Computed values

Within r2SCAN+rVV10, the reaction S-H* + Ti(NMe2)4 → S-Ti(NMe2)3* + HNMe2 (first ligand exchange) on zinc-blende ZnS(110), with one H$_2$S for each top Zn, a third of them split into SH and H (periodic surface cell, 1.22 nm²) (remark: this method missed its lab check on barriers; no saddle was found; the barrier from the intact adsorbed state is unknown; the reference surface relaxed to a lower form) is found to have a forward barrier from the beginning of the reaction path of 0.00 eV and a maximum uphill energy along the full pathway through desorption, from any state to any later one of 0.79 eV.
Within ωB97M-V//r2SCAN+rVV10 with a CCSD(T) cluster correction, the reaction GaCl3(g) + H* → GaCl2* + HCl(g) (exchange with a surface group; the two bonds swap partners) at a surface Ge atom on hydrogen-passivated germanium (110) surface (periodic surface cell, 1.36 nm²) (remark: not checked against measurements) is found to have a transition-state energy relative to the adsorbed state of 1.58 eV, a transition-state energy relative to the separated reactants of 0.95 eV, an energy barrier of the reverse surface reaction, from adsorbed products of 1.10 eV and a maximum uphill energy along the full pathway through desorption, from any state to any later one of 1.58 eV.
Within r2SCAN+rVV10, the reaction Si-H* + SiH(NMe2)3 → Si-NMe2* + SiH2(NMe2)2 (ligand's swap with surface hydrogen) on H-saturated Si(100)-2×1 (two H per dimer, one on each Si) (slab area 1.18 nm² per cell) (remark: not checked against measurements) is found to have a transition-state energy above the adsorbed reactants of 1.21 eV, a transition-state energy relative to the separated reactants of 0.64 eV, a reverse energy barrier from the product state before desorption of 0.85 eV and a maximum rise in energy from any state to a later one on the full reaction and desorption profile of 1.21 eV.
Within HSE06-D3(BJ)//r2SCAN+rVV10, the reaction InMe3 → InMe2* + Me* (dissociative adsorption) on clean wurtzite ZnO(10$\bar{1}$0) surface (periodic surface cell, 1.34 nm²) (remark: r2SCAN+rVV10 missed its lab check on barriers; a lower path may exist) is found to have a transition-state energy relative to the adsorbed state of 0.70 eV, a transition-state energy relative to the separated reactants of -1.24 eV and a ΔE‡_rev of 0.70 eV.
The reaction O-H* + O-Mn(C5H5)* → (O)2Mn* + CpH (later ligand exchange; following O-H* + MnCp2 → O-Mn(C5H5)* + CpH; the grafted Mn is bonded to one O and one OH of the surface) on non-crystalline SiO$_2$ with 4.1 surface OH per nm² (periodic surface cell, 1.45 nm²) was studied in r2SCAN+rVV10 (remark: this method missed its lab check on barriers; one patch of a glass that a learned potential made), where its activation energy equals 0.60 eV, its energy barrier of the reverse surface reaction, from adsorbed products equals 0.56 eV and its maximum uphill energy along the full pathway through desorption, from any state to any later one equals 1.29 eV.
Within RPBE//r2SCAN+rVV10, the reaction F* + H* → HF (ligand's removal by adsorbed hydrogen; following HF → F* + H*) on adsorbate-free Al(111) (periodic surface cell, 1.10 nm²) (remark: not checked against measurements) is found to have an activation energy of 1.23 eV and an energy barrier of the reverse surface reaction, from adsorbed products of 0.44 eV.
The etch step (*Ge)GeF3 + F(g) → *Ge• + GeF4(g) (F• breaking the last Ge-Ge back bond; once the site has reacted with 2 F2) on Si$_{0.5}$Ge$_{0.5}$(100)-(2×1) with one F per dimer atom (1.22 nm^2 surface supercell) was studied in r2SCAN+rVV10 (remark: this method missed its lab check on barriers; no saddle was found; one random arrangement of the alloy; semilocal DFT tends to lower or remove radicals' barriers), where its barrier height measured from the initial state of the reaction path equals 0.00 eV.
The reaction Na-O + H2 → Na-H + H-O of one molecule with one Na-O bond in amorphous Na2Si2O5 (at one 2.24 Å bond picked as typical, with the attacked Na bonded to 5 O, and the leaving O to 1 Si and 3 Na at angles of 86°, 116° and 120° to the bond) was studied in PBE0-D3(BJ) on r2SCAN+rVV10 geometries (remark: barely checked against measurements; a learned potential made the glass; other bonds change too; probably about 0.2 eV too low, to judge by coupled cluster on molecules; the search is unsure in glasses with a metal; the attacked bond doesn't fully break), where its barrier height from the molecule's lowest-energy configuration adjacent to the bond equals 0.80 eV.
Within r2SCAN+rVV10, the ligand transfer F* + SiCl4 → Cl* + SiFCl3, which hands Cl to a top Al atom (originally bonded to 2 O and 2 F; already with 1 Cl in place of as many F) on fluorinated alpha-Al$_2$O$_3$(0001), 10.2 F/nm² (1.37 nm^2 surface supercell) (remark: this method missed its lab check on barriers; a lower path may exist; the starting surface has a lower form) is found to have a ΔE‡ relative to the adsorbed state of 1.73 eV, a transition-state energy relative to the separated reactants of 1.34 eV and a transition-state energy relative to the adsorbed products of 0.98 eV.
The reaction O-H* + TiCl4 → O-TiCl3* + HCl (first ligand exchange) on hydroxylated (0001) surface of hexagonal La$_2$O$_3$ with 10.0 OH groups per nm² (periodic surface cell, 1.20 nm²) was studied in rev-vdW-DF2//r2SCAN+rVV10 (remark: r2SCAN+rVV10 missed its lab check on barriers; other bonds change too; the products lie above the transition state; the saddle covers only part of the step), where its transition-state energy relative to the adsorbed state equals 0.66 eV.
The reaction H2O(g) + H* → OH* + H2(g) (exchange with a surface group; the molecule's H atom bonds to the surface group's H atom, and the rest of the molecule stays on the surface) at a surface In atom on otherwise clean InN(11$\bar{2}$0) surface (periodic surface cell, 1.40 nm²) was studied in RPBE//r2SCAN+rVV10 (remark: not checked against measurements; a higher saddle may lie on the way; the barrier may be largely the molecule's release from another site; the saddle covers only part of the step), where its transition-state energy relative to the adsorbed state equals 1.31 eV, its transition-state energy relative to the separated reactants equals 0.40 eV, its energy barrier of the reverse surface reaction, from adsorbed products equals 0.01 eV and its maximum uphill energy along the full pathway through desorption, from any state to any later one equals 1.31 eV.
Within HSE06-D3(BJ)//r2SCAN+rVV10, the ligand transfer F* + HBr → Br* + HF, which hands Br to a top In atom (originally bonded to 3 O and 3 F) on F-terminated bixbyite In$_2$O$_3$(111) (3.4 F nm⁻²) (1.78 nm^2 surface supercell) (remark: r2SCAN+rVV10 missed its lab check on barriers; a barrierless path may exist; the reagent may bind far more strongly at the surface's O) is found to have a ΔE‡ relative to the adsorbed state of 0.39 eV.
Within RPBE//r2SCAN+rVV10, the etch step (*N)2(*NH)Sn(NH2) + HF(g) → (*N)2(*NH)SnF + NH3(g) (HF replacing NH2; Sn in place of the reacting Si atom) on β-Si3N4(0001) with 6.0 NH2 and 6.0 NH per nm² (1.50 nm² cell) (remark: r2SCAN+rVV10 missed its lab check on barriers) is found to have an intrinsic activation barrier (referenced to the adsorbed reactants) of 0.34 eV, a transition-state energy relative to the separated reactants of -0.23 eV and a backward activation energy E$_a$,b (adsorbed products as reference) of 0.35 eV.
The ligand transfer F* + Hhfac → hfac* + HF, which hands hfac to a top Sn atom (originally bonded to 6 F) on SnF$_4$(001) surface (1.65 nm^2 surface supercell) was studied in RPBE//r2SCAN+rVV10 (remark: r2SCAN+rVV10 missed its lab check on barriers; a higher saddle may lie on the way), where its ΔE‡ relative to the adsorbed state equals 0.90 eV, its transition-state energy relative to the separated reactants equals 1.17 eV and its transition-state energy relative to the adsorbed products equals -0.01 eV.
Within HSE06-D3(BJ)//r2SCAN+rVV10, the ligand transfer O* + COF2 → O-COF* + F*, which hands F to a top Y atom (originally bonded to 5 O) on clean bixbyite Y$_2$O$_3$(111) (1.94 nm^2 surface supercell) (remark: not checked against measurements; a higher saddle may lie on the way; the saddle covers only a later part of the step) is found to have a ΔE‡ relative to the adsorbed state of 0.83 eV and a transition-state energy relative to the separated reactants of -1.41 eV.
Within RPBE//r2SCAN+rVV10, the reaction O-Ti(OiPr)3* → O-TiH(OiPr)2* + Me2C=O (β-hydride elimination; following O-H* + Ti(OiPr)4 → O-Ti(OiPr)3* + iPrOH; the grafted Ti is bonded to one O and one OH of the surface) on hydroxylated anatase TiO$_2$(001) surface with a terminal OH density of 4.7 nm⁻² (periodic surface cell, 1.28 nm²) (remark: not checked against measurements; the saddle may be that of another motion) is found to have an activation energy of 2.41 eV and an energy barrier of the reverse surface reaction, from adsorbed products of 0.20 eV.
The etch step *Al + *OH + HCl(g) → *Al-Cl + H2O(g) (HCl turning OH into H2O) on AlN(0001), with OH on three in four of the top Al atoms and H2O on the rest (1.00 nm² cell) was studied in RPBE//r2SCAN+rVV10 (remark: not checked against measurements; a higher saddle may lie on the way; other bonds change too; the polar slab has an unscreened field; the saddle covers only a later part of the step; the saddle may be that of another motion; the surface is metastable, as it has a lower form), where its forward barrier from the starting geometry of the path equals 0.59 eV and its transition-state energy relative to the separated reactants equals 0.28 eV.
The ligand transfer F* + SiCl4 → Cl* + SiFCl3, which hands Cl to a top Zr atom (originally bonded to 6 F; already with 2 Cl in place of as many F) on beta-ZrF$_4$ (100) (1.54 nm^2 surface supercell) was studied in r2SCAN+rVV10 (remark: this method missed its lab check on barriers), where its ΔE‡ relative to the adsorbed state equals 1.56 eV, its transition-state energy relative to the separated reactants equals 1.00 eV and its transition-state energy relative to the adsorbed products equals 0.78 eV.
Within RPBE//r2SCAN+rVV10, the ligand transfer F* + B(CH3)3 → CH3* + BF(CH3)2, which hands CH3 to a top Hf atom (originally bonded to 6 F) on amorphous HfF4 (1.39 nm² cell) (remark: r2SCAN+rVV10 missed its lab check on barriers; a lower path may exist; one site of one small amorphous model) is found to have a ΔE‡ relative to the adsorbed state of 1.15 eV, a transition-state energy relative to the separated reactants of 1.28 eV, a transition-state energy relative to the adsorbed products of 0.07 eV and an effective activation energy E$_a$,eff (largest uphill climb from any state to a later one, desorption included) of 1.28 eV.
Within HSE06-D3(BJ)//r2SCAN+rVV10, the ligand transfer F* + GaCl3 → Cl* + GaFCl2, which hands Cl to a top La atom (originally bonded to 9 F) on LaF$_3$(0001) surface (1.33 nm^2 surface supercell) (remark: r2SCAN+rVV10 missed its lab check on barriers; a higher saddle may lie on the way; a lower path may exist) is found to have a ΔE‡ relative to the adsorbed state of 1.12 eV, a transition-state energy relative to the separated reactants of -0.70 eV and a transition-state energy relative to the adsorbed products of 0.25 eV.
Within r2SCAN+rVV10, the etch step HBr(g) → Br (on 1 Zr) + H (on 1 O), with the surface's Zr-F and Zr-F formed, and O-Zr and Zr-F parted (HBr splitting its H-Br bond, starting over Zr and O) on ZrO$_2$($\bar{1}$11) (monoclinic), fluorinated, 18.0 F per nm² (supercell cross-section 1.33 nm²) (remark: not checked against measurements; a higher saddle may lie on the way; a lower path may exist; the saddle covers only a later part of the step; the surface is metastable, as it has a lower form) is found to have an intrinsic activation barrier (referenced to the adsorbed reactants) of 0.91 eV, a transition-state energy relative to the separated reactants of 0.55 eV and a ΔE‡_overall (maximum of E$_j$ − E$_i$ with state j after state i) of 0.91 eV.
The reaction O-H* + InEt3 → O-InEt2* + C2H6 (first ligand exchange) on non-crystalline InGaZnO$_4$ bearing 6.9 surface OH groups per nm² (slab area 1.16 nm² per cell) was studied in HSE06-D3(BJ)//r2SCAN+rVV10 (remark: r2SCAN+rVV10 missed its lab check on barriers; one patch of a glass that a learned potential made), where its transition-state energy above the adsorbed reactants equals 0.48 eV, its transition-state energy relative to the separated reactants equals -1.09 eV, its reverse energy barrier from the product state before desorption equals 1.61 eV and its maximum rise in energy from any state to a later one on the full reaction and desorption profile equals 0.48 eV.
The ligand transfer F* + AlCl(CH3)2 → Cl* + AlF(CH3)2, which hands Cl to a top Hf atom (originally bonded to 6 F) on HfOF$_2$ in the amorphous phase (1.39 nm^2 surface supercell) was studied in ωB97M-V//r2SCAN+rVV10 (remark: r2SCAN+rVV10 missed its lab check on barriers; a lower path may exist; one site of one small amorphous model; the barrier may be largely the molecule's release from another site), where its ΔE‡ relative to the adsorbed state equals 1.06 eV, its transition-state energy relative to the separated reactants equals -0.96 eV, its transition-state energy relative to the adsorbed products equals 1.19 eV and its effective activation energy E$_a$,eff (largest uphill climb from any state to a later one, desorption included) equals 2.19 eV.
The reaction CH4(g) + H* → CH3* + H2(g) (exchange with a surface group; the two bonds swap partners) at a surface Si atom on H-terminated 4H-SiC(11$\bar{2}$0) (slab area 1.07 nm² per cell) was studied in HSE06-D3(BJ)//r2SCAN+rVV10 (remark: not checked against measurements), where its transition-state energy above the adsorbed reactants equals 3.50 eV, its transition-state energy relative to the separated reactants equals 3.34 eV, its reverse energy barrier from the product state before desorption equals 3.10 eV and its maximum rise in energy from any state to a later one on the full reaction and desorption profile equals 3.50 eV.
Within HSE06-D3(BJ)//r2SCAN+rVV10, the reaction O-H* + TiCl4 → O-TiCl3* + HCl (first ligand exchange) on OH/H$_2$O-terminated GaN(0001) in a 3:1 ratio over all outermost Ga atoms (periodic surface cell, 1.05 nm²) (remark: r2SCAN+rVV10 missed its lab check on barriers; a higher saddle may lie on the way; other bonds change too; the polar slab has an unscreened field; the saddle may be that of another motion) is found to have a transition-state energy relative to the adsorbed state of 1.49 eV, a transition-state energy relative to the separated reactants of -0.28 eV, a reverse barrier from an intermediate of 1.60 eV and a maximum uphill energy along the full pathway through desorption, from any state to any later one of 1.49 eV.
The etch step *CoCl2 + *Cl → CoCl3(g) (the Co is an adatom, and takes Cl from the terrace) on Co(0001) at a terrace loading of 7.1 Cl/nm² (0.84 nm^2 surface supercell) was studied in RPBE//r2SCAN+rVV10 (remark: not checked against measurements), where its activation energy equals 0.16 eV.
The reaction SiH2Cl2(g) → SiHCl2* + H* (dissociative adsorption; SiHCl2 goes to the B atom and H to the Ge atom) at the two atoms of one dimer (bare Ge and bare B) on clean Ge(001)-2×1 (2.56 nm² cell) was studied in r2SCAN+rVV10 (remark: this method missed its lab check on barriers; a higher saddle may lie on the way; one fragment hasn't reached its own site; the saddle covers only a later part of the step), where its forward barrier from the beginning of the reaction path equals 0.35 eV and its transition-state energy relative to the separated reactants equals -0.45 eV.
The reaction O-H* + HfBr4 → O-HfBr3* + HBr (first ligand exchange) on hydroxylated HfO$_2$ (monoclinic) ($\bar{1}$11), 2.3 terminal + 2.3 bridging OH/nm^2 (periodic surface cell, 1.31 nm²) was studied in RPBE//r2SCAN+rVV10 (remark: r2SCAN+rVV10 missed its lab check on barriers; a lower path may exist; other bonds change too), where its E$_a$, largest rise from a local minimum to a saddle point equals 0.77 eV.
Within r2SCAN+rVV10, the etch step (*O)Si(OH)3 + H2O(g) → *OH + Si(OH)4(g) (H2O breaking the last Si-O back bond; once the site has reacted with 2 H2O) on Si$_2$N$_2$O (amorphous, surface groups per nm²: 1.7 NH$_2$, 3.4 OH, 3.4 NH) (four-coordinate Si site, Si-O = 1.62/1.63/1.63/1.68 Å in the initial state, 1.68 Å bond dissociates, 1.18 nm² periodic cell) (remark: this method missed its lab check on barriers; a higher saddle may lie on the way; its edge-sharing tetrahedra may be unusually reactive; one patch of a glass that a learned potential made; one site of one small amorphous model; the surface is metastable, as it has a lower form) is found to have an intrinsic activation barrier (referenced to the adsorbed reactants) of 1.29 eV and a transition-state energy relative to the separated reactants of 0.62 eV.